Computed values

the reaction CHCHCCHCH* → CHCHCCH* + CH* on Cu(111)
functional: RPBE//rev-vdW-DF2
activation energy from the adsorbed reactant: 2.10 eV

CH3C(CH3)NH* → CH3C(CH3)N* + H* on Mo(321)
functional: optB88-vdW//rev-vdW-DF2
remark: the same calculation in rev-vdW-DF2 missed its lab check
activation energy from the adsorbed reactant: 0.91 eV
transition-state energy relative to the gas-phase reactant: -1.46 eV

elementary step Si2Cl6* + * → SiCl2SiCl3* + Cl* on C54-TiSi2(111) with Si termination
functional: rev-vdW-DF2
remark: this method missed its lab check
activation energy from the adsorbed reactant: 0.41 eV
transition-state energy relative to the gas-phase reactant: -0.08 eV

the reaction CH3C(O)NCH* → CH3C(O)NC* + H* on Rh(111)
functional: RPBE//rev-vdW-DF2
remark: the saddle has no imaginary mode on a rigid slab
activation energy from the adsorbed reactant: 0.26 eV

the reaction Ru(acac)2(CO)2* → Ru(CH3C(O)CC(CH3)O)(acac)(CO)2* + H* on Ru/Si-terminated CsCl-type RuSi(110), acac: acetylacetonate
functional: r2SCAN+rVV10//rev-vdW-DF2
remark: the same calculation in rev-vdW-DF2 missed its lab check
activation energy from the adsorbed reactant: 0.94 eV
transition-state energy relative to the gas-phase reactant: -0.26 eV

SiCl2CH3* → CH3* + SiCl2* on Si-terminated NiSi2(111)
functional: optB88-vdW//rev-vdW-DF2
remark: the same calculation in rev-vdW-DF2 missed its lab check
activation energy from the adsorbed reactant: 1.81 eV

the reaction CH2NH2* → CH2* + NH2* on Ru(0001)
functional: optB88-vdW//rev-vdW-DF2
remark: the same calculation in rev-vdW-DF2 missed its lab check
activation energy from the adsorbed reactant: 1.16 eV

dissociation step *AlH(CH2CHCH2) → *AlH + *CH2CHCH2 on the (110) facet of CoAl terminated by both Al and Co
functional: rev-vdW-DF2
remark: this method missed its lab check; the barrier may be too low, as DFT didn't follow the whole path
activation energy from the adsorbed reactant: 0.96 eV

elementary step Pt(CH3)* → Pt(CH2)* + H* on the Si-terminated (011) surface of PtSi (axes b < a < c)
functional: RPBE//rev-vdW-DF2
remark: the barrier may be too low, as DFT didn't follow the whole path
activation energy from the adsorbed reactant: 0.97 eV

dissociation of adsorbed CH3CH2CH2 into adsorbed CH3CHCH2 and H on the Al/Ni-terminated NiAl(110) surface
functional: RPBE//rev-vdW-DF2
activation energy from the adsorbed reactant: 0.74 eV

CO(ads) → C(ads) + O(ads) on W(110)
functional: rev-vdW-DF2
remark: this method missed its lab check
activation energy from the adsorbed reactant: 0.64 eV
transition-state energy relative to the gas-phase reactant: -1.41 eV

reaction Co(EtCp)* → Co(cyclo[C(CHCH3)CHCHCHCH])* + H* on Co(0001)
functional: r2SCAN+rVV10//rev-vdW-DF2
remark: the same calculation in rev-vdW-DF2 missed its lab check; the barrier may be too low, as DFT didn't follow the whole path
activation energy from the adsorbed reactant: 0.96 eV

splitting of surface-bound MoOBr3 into surface-bound MoBr3 and one oxygen adatom on the (001) face of beta-Mo2N terminated by molybdenum and nitrogen
functional: r2SCAN+rVV10//rev-vdW-DF2
remark: the same calculation in rev-vdW-DF2 missed its lab check; a much lower path may exist; a reactant or product has no intact minimum
activation energy from the adsorbed reactant: 1.37 eV

reaction Al(CH3CH(CH2)CH3)(CH3)* → Al(CH3CH(CH2)CH3)* + CH3* on Al-terminated γ-TiAl(110)
functional: RPBE//rev-vdW-DF2
remark: the top lies below the separated reactants or products
activation energy from the adsorbed reactant: -0.03 eV

the reaction SiCl2N(C(CH3)(NCH(CH3)2))(CH(CH3)2)* → iPr-amd* + SiCl2* on Ni-terminated δ-Ni2Si(100) (axes b < a < c), iPr-amd: N,N'-diisopropylacetamidinate
functional: r2SCAN+rVV10//rev-vdW-DF2
remark: the same calculation in rev-vdW-DF2 missed its lab check
activation energy from the adsorbed reactant: 0.49 eV

the reaction SiClCH3* → SiCH3* + Cl* on Si-terminated IrSi(011) (axes b < a < c)
functional: rev-vdW-DF2
remark: this method missed its lab check
activation energy from the adsorbed reactant: 0.30 eV

reaction AlH3(N(CH3)3)* → AlH3* + N(CH3)3* on Al-terminated θ-CuAl2(001) precovered with 1.1 acac per nm², 1.83 nm² cell, acac: acetylacetonate
functional: optB88-vdW//rev-vdW-DF2
remark: the same calculation in rev-vdW-DF2 missed its lab check on clean surfaces' barriers; only an estimate, as no saddle converged
activation energy from the adsorbed reactant: 1.00 eV
transition-state energy relative to the gas-phase reactant: -0.67 eV

reaction Ti(HN(CH3)2)(N(CH3)2)2(NH2)(Cp)* → Ti(N(CH3)2)2(NH2)(Cp)* + HN(CH3)2* on N/Ti-terminated TiN(100)
functional: RPBE//rev-vdW-DF2
remark: the top lies below the separated reactants or products
activation energy from the adsorbed reactant: -0.13 eV

CHOH(ads) → CH(ads) + OH(ads) on Si-terminated t-MoSi2(112)
functional: RPBE//rev-vdW-DF2
remark: the surface itself rearranges
activation energy from the adsorbed reactant: 0.72 eV

reaction NiCp2* → Ni(Cp)* + (Cp)* on Ni/Si-terminated NiSi(111) precovered with 1.9 (Cp) per nm², 1.54 nm² surface supercell
functional: rev-vdW-DF2
remark: this method missed its lab check on clean surfaces' barriers; DFT didn't follow the whole path
activation energy from the adsorbed reactant: 1.33 eV

formation of Al(CH3CH(CH3)O)* and Cl* from Al(CH3CH(CH3)O)Cl* on the Al-terminated (110) facet of Al3Ti
functional: r2SCAN+rVV10//rev-vdW-DF2
remark: the same calculation in rev-vdW-DF2 missed its lab check
activation energy from the adsorbed reactant: 1.01 eV

the reaction AlH3Cl* → AlH3* + Cl* on Al/Sc-terminated Al3Sc(111)
functional: optB88-vdW//rev-vdW-DF2
remark: the same calculation in rev-vdW-DF2 missed its lab check
activation energy from the adsorbed reactant: 0.28 eV

CH3CH2CH3* dissociation to CH3CH2CH2* + H* over ε-TaN(10-11) with N termination
functional: rev-vdW-DF2
remark: this method missed its lab check
activation energy from the adsorbed reactant: 0.42 eV
transition-state energy relative to the gas-phase reactant: -0.27 eV

IrCl(CO)2(a) → IrCl(CO)(a) + CO(a) on the iridium (111) surface
functional: RPBE//rev-vdW-DF2
activation energy from the adsorbed reactant: 0.41 eV

dissociation of adsorbed CH2OH into adsorbed CHOH and H on the Al/Ir-terminated IrAl(110) surface
functional: optB88-vdW//rev-vdW-DF2
remark: the same calculation in rev-vdW-DF2 missed its lab check
activation energy from the adsorbed reactant: 0.75 eV

dissociation of adsorbed SiHCl2 into adsorbed SiHCl and Cl on the Co/Si-terminated CoSi2(110) surface
functional: r2SCAN+rVV10//rev-vdW-DF2
remark: the same calculation in rev-vdW-DF2 missed its lab check
activation energy from the adsorbed reactant: 0.35 eV

the reaction SiH3SiH* → SiH3* + SiH* on Co/Si-terminated CoSi(100)
functional: r2SCAN+rVV10//rev-vdW-DF2
remark: the same calculation in rev-vdW-DF2 missed its lab check; the slab's lower magnetic state isn't used
activation energy from the adsorbed reactant: 0.35 eV

SiI* → I* + Si* on the Si-terminated (10-12) surface of NbSi2
functional: rev-vdW-DF2
remark: this method missed its lab check; a pose with a barely broken bond is lower; the saddle is mainly another motion than the bond's breaking
activation energy from the adsorbed reactant: 0.42 eV

the reaction SiF3I* → SiF3* + I* on Si-terminated MnP-type RhSi(011) (axes b < a < c)
functional: r2SCAN+rVV10//rev-vdW-DF2
remark: the same calculation in rev-vdW-DF2 missed its lab check
activation energy from the adsorbed reactant: 0.46 eV
transition-state energy relative to the gas-phase reactant: -0.05 eV